Simulation summary

1. Ga-doped Ge with a doping level of 10^18 cm⁻³ and a growth temperature of 800 °C: VASP (PBEsol) log10 of the hole concentration in cm⁻³ 18.82, supersaturation in energy terms -1.19 eV
2. B-doped diamond (C) grown at 1700 °C with a dopant concentration of 10^20.15 cm⁻³: HSE (25% exact exchange, 33% in cubic BN) defect energies in mass action log10 of the hole concentration in cm⁻³ 19.13, log₁₀(solubility/cm⁻³) 19.82, supersaturation in energy terms 0.261 eV
3. GaP:Zn ([Zn] = 10^17 cm⁻³, growth temperature 1000 °C, anion share 0.75): VASP (PBEsol) log10 of the hole concentration in cm⁻³ 16.97, log10 of the compensating charge concentration in cm⁻³ 15.02, log₁₀(solubility/cm⁻³) 20.28, supersaturation in energy terms -1.28 eV
4. silicon containing 10^20.4 gallium atoms per cm³ as grown in a 10^0 bar hydrogen ambient at 650 °C: our DFT code (r2SCAN) log10 of the hole concentration in cm⁻³ 20.40, log₁₀(solubility/cm⁻³) 19.54, supersaturation in energy terms 0.351 eV
5. SnSe:Na ([Na] = 10^18.33 cm⁻³, growth temperature 360 °C, anion share 1): VASP (PBEsol) log10 of the hole concentration in cm⁻³ 19.72, log₁₀(solubility/cm⁻³) 20.43, supersaturation in energy terms -0.417 eV
6. ZnTe doped to 10^19.2 cm⁻³ with arsenic, grown at 900 °C in 10^0 bar of hydrogen with the anion chemical potential a fraction 0.1 of the way from the anion-poor to the anion-rich limit, and subsequently annealed at 375 °C: our DFT code (r2SCAN) log10 of the hole concentration in cm⁻³ 19.20, log10 of the compensating charge concentration in cm⁻³ 14.13, supersaturation in energy terms -0.601 eV
7. GaSe:Cd ([Cd] = 10^17.7 cm⁻³, growth temperature 900 °C, anion share 1): VASP (PBEsol with hybrid band edges) log10 of the hole concentration in cm⁻³ 16.43, log10 of the compensating charge concentration in cm⁻³ 17.14, log₁₀(solubility/cm⁻³) 17.95, supersaturation in energy terms -0.107 eV
8. MoS2:Nb ([Nb] = 10^19.5 cm⁻³, growth temperature 700 °C, anion share 0.85): VASP (PBEsol) log10 of the hole concentration in cm⁻³ 19.04, log₁₀(solubility/cm⁻³) 20.75, supersaturation in energy terms -0.655 eV
9. aluminum-doped 4H-SiC with a doping concentration of 10^20.2 cm⁻³, grown at 2000 °C and anion share 1: VASP (PBEsol) log10 of the hole concentration in cm⁻³ 19.77, log10 of the compensating charge concentration in cm⁻³ 16.11, supersaturation in energy terms -0.329 eV
10. GaAs:Mg ([Mg] = 10^17.55 cm⁻³, growth temperature 700 °C, anion share 0.5): VASP (PBEsol with hybrid band edges) log10 of the hole concentration in cm⁻³ 17.51, acceptor ionization energy 0.0203 eV, log10 of the compensating charge concentration in cm⁻³ 13.39, supersaturation in energy terms -0.296 eV
11. 4H-SiC co-doped with Al (10^20.2 cm⁻³) and Ge (10^19.8 cm⁻³) and grown at 2075 °C with an anion share of 0.9: HSE06 defect energies in mass action log10 of the hole concentration in cm⁻³ 19.22, log10 of the compensating charge concentration in cm⁻³ 17.46, supersaturation in energy terms 0.0422 eV
12. CuGaSe2 with 50% CuInSe2, doped with 10^15.7 cm⁻³ Zn, grown at 550 °C with anion share 1 and copper share 1 and 10^0 bar of hydrogen: VASP (PBEsol with hybrid band edges) log10 of the hole concentration in cm⁻³ 17.34, log10 of the compensating charge concentration in cm⁻³ 19.88, supersaturation in energy terms -0.981 eV
13. GaP, doped with 10^17.35 cm⁻³ Mg, grown at 720 °C with anion share 0.4 and 10^−1 bar of hydrogen, annealed at 550 °C: VASP (PBEsol) log10 of the hole concentration in cm⁻³ 17.31, acceptor ionization energy 0.0392 eV, supersaturation in energy terms -0.344 eV
14. GaSb:Zn ([Zn] = 10^18.85 cm⁻³, growth temperature 700 °C, anion share 1): VASP (PBEsol) log10 of the hole concentration in cm⁻³ 19.26, acceptor ionization energy 0.0105 eV, supersaturation in energy terms -0.951 eV
15. InP doped to 10^18.45 cm⁻³ with zinc, grown at 600 °C in 10^−1 bar of hydrogen with the anion chemical potential a fraction 0.45 of the way from the anion-poor to the anion-rich limit, and subsequently annealed at 550 °C: our DFT code (r2SCAN) log10 of the hole concentration in cm⁻³ 18.37, log10 of the compensating charge concentration in cm⁻³ 14.57, supersaturation in energy terms -0.232 eV
16. AlAs, doped with 10^20 cm⁻³ Be, grown at 900 °C with anion share 0.7 and 10^−1 bar of hydrogen, annealed at 400 °C: VASP (PBEsol) log10 of the hole concentration in cm⁻³ 20.00, acceptor ionization energy 0.0578 eV, supersaturation in energy terms -0.129 eV
17. WS2, doped with 10^20.3 cm⁻³ Nb, grown at 1100 °C with anion share 0.85: HSE06 defect energies with mass action log10 of the hole concentration in cm⁻³ 19.64, supersaturation in energy terms -0.356 eV
18. SnS, doped with 10^20.4 cm⁻³ Na and 10^20.4 cm⁻³ Sb, grown at 700 °C with anion share 1 and 10^−2.5 bar of hydrogen, annealed at 275 °C: VASP (PBEsol with hybrid band edges) (remark: hydrogen from H2 or its compound with the anion, whichever gives it the lower chemical potential) log10 of the hole concentration in cm⁻³ 19.89, acceptor ionization energy 0.00140 eV, log₁₀(solubility/cm⁻³) 20.74, supersaturation in energy terms -0.104 eV
19. CuBr:Na ([Na] = 10^16 cm⁻³, growth temperature 350 °C, anion share 0.7): VASP (PBEsol with hybrid band edges) log10 of the hole concentration in cm⁻³ 16.05, acceptor ionization energy 0.238 eV, log10 of the compensating charge concentration in cm⁻³ 20.02, log₁₀(solubility/cm⁻³) 18.95, supersaturation in energy terms -0.364 eV
20. GaSb, doped with 10^18.85 cm⁻³ Be, grown at 700 °C with anion share 0.54: VASP (PBEsol) log10 of the hole concentration in cm⁻³ 19.55, acceptor ionization energy 0.0100 eV, log10 of the compensating charge concentration in cm⁻³ 14.93, log₁₀(solubility/cm⁻³) 20.41, supersaturation in energy terms -0.554 eV
21. CuI, doped with 10^15.5 cm⁻³ Li, grown at 270 °C with anion share 0.9 and 10^0 bar of hydrogen: VASP (PBEsol with hybrid band edges) (remark: hydrogen from H2 or its compound with the anion, whichever gives it the lower chemical potential) log10 of the hole concentration in cm⁻³ 19.11, log10 of the compensating charge concentration in cm⁻³ 17.17, log₁₀(solubility/cm⁻³) 21.31, supersaturation in energy terms -0.626 eV
22. GaAs:Be ([Be] = 10^18.85 cm⁻³, growth temperature 900 °C, anion share 0.78): VASP (PBEsol) log10 of the hole concentration in cm⁻³ 18.85, acceptor ionization energy 0.0202 eV, supersaturation in energy terms -1.01 eV
23. MoTe2 doped to 10^16.6 cm⁻³ with titanium, grown at 720 °C in 10^−4 bar of hydrogen with the anion chemical potential a fraction 1 of the way from the anion-poor to the anion-rich limit, and subsequently annealed at 600 °C: HSE06 defect energies with mass action log10 of the hole concentration in cm⁻³ 16.57, log₁₀(solubility/cm⁻³) 19.26, supersaturation in energy terms -0.671 eV
24. SnS, doped with 10^18.72 cm⁻³ Tl, grown at 400 °C with anion share 1: VASP (PBEsol with hybrid band edges) log10 of the hole concentration in cm⁻³ 18.98, supersaturation in energy terms -0.418 eV
25. Si with 35% Ge, doped with 10^20 cm⁻³ B, grown at 800 °C: VASP (PBEsol with hybrid band edges) log10 of the hole concentration in cm⁻³ 20.00, log₁₀(solubility/cm⁻³) 19.07, supersaturation in energy terms 0.407 eV
26. GaSb:Cd ([Cd] = 10^19 cm⁻³, growth temperature 525 °C, anion share 0.45): VASP (PBEsol with hybrid band edges) log10 of the hole concentration in cm⁻³ 19.00, log10 of the compensating charge concentration in cm⁻³ 14.68, supersaturation in energy terms -0.156 eV
27. SnS:Na ([Na] = 10^19.7 cm⁻³, growth temperature 500 °C, anion share 1): HSE (33% exact exchange) defect energies in mass action log10 of the hole concentration in cm⁻³ 19.71, log10 of the compensating charge concentration in cm⁻³ 15.63, supersaturation in energy terms -0.0248 eV
28. tantalum-doped WS2 containing 20 mol% MoS2, with a dopant concentration of 10^20.56 cm⁻³, after growth in 10^−4 bar of hydrogen at 1100 °C and anion share 0.6 followed by annealing at 675 °C: VASP (PBEsol with hybrid band edges) (remark: hydrogen from H2 or its compound with the anion, whichever gives it the lower chemical potential) log10 of the hole concentration in cm⁻³ 20.56, supersaturation in energy terms -0.0106 eV
29. 4H polytype of SiC containing 10^20.4 Al dopant atoms/cm³ after 2200 °C growth in a 10^−1 bar hydrogen ambient with anion share 1 followed by annealing at 1200 °C: our DFT code (r2SCAN) (remark: hydrogen from H2 or its compound with the anion, whichever gives it the lower chemical potential) log10 of the hole concentration in cm⁻³ 20.40, log₁₀(solubility/cm⁻³) 20.65, supersaturation in energy terms -0.253 eV
30. GaP doped to 10^17.23 cm⁻³ with beryllium, grown at 650 °C in 10^−1 bar of hydrogen with the anion chemical potential a fraction 0.57 of the way from the anion-poor to the anion-rich limit, and subsequently annealed at 550 °C: VASP (PBEsol with hybrid band edges) log10 of the hole concentration in cm⁻³ 17.20, log10 of the compensating charge concentration in cm⁻³ 14.06, supersaturation in energy terms -0.433 eV
31. GaAs, doped with 10^16.5 cm⁻³ Zn, grown at 800 °C with anion share 0.05: VASP (PBEsol) log10 of the hole concentration in cm⁻³ 17.18, log10 of the compensating charge concentration in cm⁻³ 12.37, supersaturation in energy terms -1.10 eV
32. magnesium-doped GaAs containing 20 mol% GaP, with a dopant concentration of 10^18.9 cm⁻³, after growth in 10^−2 bar of hydrogen at 1000 °C and anion share 0.8 followed by annealing at 500 °C: HSE (33% exact exchange) defect energies in mass action log10 of the hole concentration in cm⁻³ 18.85, log₁₀(solubility/cm⁻³) 19.29, supersaturation in energy terms -0.200 eV